DFT results

Calculations on Ta2ZrPtSe8 [C2] with SevenNet-0 (machine-learned potential) (remark: doubtful: it includes the strain energy of another functional's geometry) yield a mixing enthalpy with respect to C2/c TaPtSe4 and C2/c TaZrSe4 of 22.93 meV/atom.